Calculated properties

gaseous NiO, name: nickel monoxide
functional: ωB97M-V//ωB97X-D3(BJ)
remark: not checked against measurements; the double hybrid and the other functionals disagree
ionization energy without geometry relaxation: 9.09 eV

N-covered Mo(110) at a coverage of 10.7 N atoms/nm², starting from the clean surface, removal of one surface atom as Mo(g), surface unit cell of 0.84 nm²
functional: rev-vdW-DF2//r2SCAN+rVV10
remark: not checked against measurements; a rebuilt layer, which a real surface needn't reach; an upper bound
removal energy at the easiest site found, with any ligands taken from the surface: 6.57 eV

monolayer NbOBr2 in the NbOI2 structure, at +4% strain along the halogen-bridged axis with the other axis held, relaxed from a polar start
functional: r2SCAN
remark: not checked against measurements
calculated VBM–CBM gap: 1.01 eV

clean (0001) surface of ruthenium, reaction Ru(EtCp)2 → C14H17Ru* + H* (by C-H scission; Ru(EtCp)2 = bis(ethylcyclopentadienyl)ruthenium) at a full inhibitor layer of hexanethiol (bound by HexSH → C6H13S* + ½ H2; 5.7 per nm²), 1.57 nm² surface unit cell
functional: r2SCAN+rVV10
remark: not checked against measurements; a structure isn't fully relaxed; from a constrained structure, not a true saddle; the inhibitors move aside, over an unknown barrier
TS energy relative to separated reactants: 5.72 eV
ΔE‡ (from the adsorbed state): 6.13 eV
ΔETS = ETS(with inhibitor) − ETS(without inhibitor), best site on each surface: 8.01 eV

diamond-cubic germanium [#227], substitutional C atom, electrically neutral, 1x10^20 defects/cc
functional: HSE06 (partly with r2SCAN force constants) + T-matrix and Boltzmann transport
remark: the same calculation in r2SCAN missed its lab check
phononic thermal conductivity kph at 200 K: 76.0 W/(m·K)
phononic thermal conductivity kph at 400 K: 39.1 W/(m·K)
phononic thermal conductivity kph at 600 K: 26.4 W/(m·K)

cubic boron nitride, interstitial F, 1E20 defects/cc, defect charge +1, free-carrier scattering off
functional: PBEsol (partly with r2SCAN force constants) + T-matrix and Boltzmann transport
remark: the same calculation in r2SCAN missed its lab check on dopants that give free carriers; the defect's scattering is probably a little low; from a small supercell, whose images affect the defect strongly
average phonon-defect scattering rate at 3 THz due to force-constant changes only: 0.055 ns⁻¹
average phonon-defect scattering rate at 4 THz due to force-constant changes only: 0.19 ns⁻¹
average phonon-defect scattering rate at 6 THz due to force-constant changes only: 1.3 ns⁻¹
average phonon-defect scattering rate at 8 THz due to force-constant changes only: 7.3 ns⁻¹
average phonon-defect scattering rate at 12 THz due to force-constant changes only: 90 ns⁻¹
average phonon-defect scattering rate at 16 THz due to force-constant changes only: 89 ns⁻¹

Cs_i in amorphous Si3N4, q = +1, midgap Fermi level, mean over the most stable site in each supercell
functional: PBEsol on r2SCAN geometries
remark: not checked against measurements; a learned potential made the glass; the guest binds to a flaw of the glass in some cells; the glass settled further in some cells; this method may prefer other sites
E_sol (ref. bulk Cs): 0.76 eV
solution energy relative to a free cesium atom: -0.01 eV

NH3 on amorphous Si3N4 bearing F and NH at 4.3 and 4.3 per nm², respectively, 0.86 intact molecules per nm²
functional: r2SCAN+rVV10
remark: one small patch, and a learned potential made the glass; the surface is metastable, as it has a lower form
d_min(N_ads-Si_surf): 2.01 Å
shortest H-bond length, N-H···N, measured from the adsorbate's H to the acceptor N: 2.07 Å
largest N-H bond length change, adsorbed minus free molecule: 0.011 Å

C2H4 on free-standing monolayer MoS2 with 1/16 of the top-layer S atoms removed, 0.72 intact molecules per nm²
functional: RPBE-D3//r2SCAN+rVV10
remark: not checked against measurements
adsorption energy E_ads (negative = exothermic): -0.28 eV

wurtzite gallium mononitride, substitutional Fe on the Ga site, defect density 1e20 cm-3, +1 charge state, 4 unpaired spins, electron-phonon scattering not included
functional: HSE06 (partly with r2SCAN force constants) + T-matrix and Boltzmann transport
remark: the same calculation in r2SCAN missed its lab check on dopants that give free carriers; leaves out scattering by the defect's spin or reorientation; from a small supercell, whose images affect the defect strongly
mean rate of pure mass-difference scattering of phonons by defects at 1 THz: 0.0017 ns⁻¹
mean rate of pure mass-difference scattering of phonons by defects at 1.5 THz: 0.0088 ns⁻¹
mean rate of pure mass-difference scattering of phonons by defects at 2 THz: 0.029 ns⁻¹
mean rate of pure mass-difference scattering of phonons by defects at 3 THz: 0.17 ns⁻¹
mean rate of pure mass-difference scattering of phonons by defects at 4 THz: 0.78 ns⁻¹
mean rate of pure mass-difference scattering of phonons by defects at 6 THz: 6.1 ns⁻¹

polar orthorhombic (Pca21) Hf0.5Zr0.5O2 with Gd on 6.25% of the cation sites and compensating vacancies on 1.56% of the O sites, (111) film at 0% biaxial strain, one quasi-random Hf15Zr15Gd2O63 cell, single domain, axis 1 the long one and 3 along the polarization as counted from fluorite
functional: r2SCAN+rVV10
clamped-ion e33: 0.60 C/m²
e33 − e33^(0), with e33^(0) the clamped-ion term: -2.05 C/m²
clamped-ion elastic stiffness C33: 427 GPa

HCl-induced splitting of SiH2(GeH3)-GeH3 (SiGe model cluster) at its Si–Ge bond under aqueous conditions, adduct-free direct pathway, 1 M etchant as a preformed complex, 3 added explicit waters
functional: ωB97M-V/C-PCM//B3LYP-D4
remark: this method missed its lab check; in ωB97M-V/SMD it lies below a neighboring minimum, so is no barrier from that side
ΔG(separated reactants → TS2) at 25 °C (H transfer): 114.4 kJ/mol

low quartz (silicon(IV) oxide), complex formed by substitutional N on the O site and substitutional Al on the Si site, charge +1, spin 1/2, about C1 symmetry, nucleus: O with 2 Si at 1.59 to 1.63 Å, 2.73 Å from the atom with the most spin
functional: HSE06
¹⁷O principal hyperfine coupling constant (smallest in magnitude): -1.45 MHz
¹⁷O principal hyperfine coupling constant (middle by magnitude): -1.53 MHz
principal component of A(¹⁷O) with the largest absolute value: -13.1 MHz
core spin-polarisation contribution to A_iso(¹⁷O): 2.89 MHz

surface reaction Al(C2H5)3I(a) → Al(C2H5)2I(a) + C2H5(a) over Al-terminated TiAl(110) (γ phase)
functional: harmonic transition-state theory on RPBE//rev-vdW-DF2
log10 k_fwd (s⁻¹) at 200 °C: 7.4
log10 k_fwd (s⁻¹) at 300 °C: 8.3
log10 k_fwd (s⁻¹) at 400 °C: 9.0
log10 of the reverse reaction rate per site in s⁻¹ at unit coverages and 300 °C: 7.0

first transition state for cleavage of the Si–O bond in the SiO2 cluster model Si(OH)F2-OSiH3 by HF2⁻ in aqueous solution, 1 further explicit water, etchant at 1 mol/L, associative path; at this point: Si-F forms and H transfer
functional: B3LYP-D4/C-PCM
Si-O bond distance (bond to the leaving group): 1.619 Å
imag. freq. (abs. value): 182 cm^-1
length of the forming Si–F bond: 2.276 Å
angle of the bond being formed to the leaving-group bond: 81 degrees

N on O's site in amorphous In-Ga oxide (In:Ga = 1:2), at an O site originally bonded to Ga at 1.78 Å, In at 2.05 Å, In at 2.12 Å
functional: HSE06
remark: a learned potential made the glass; not checked against measurements, and a related check on crystals missed; a single hole may be bound too weakly; one site in one model; includes a lasting rearrangement of the glass
(+/0) CTL below the CBM: 2.05 eV
(+/0) CTL above the VBM: 0.75 eV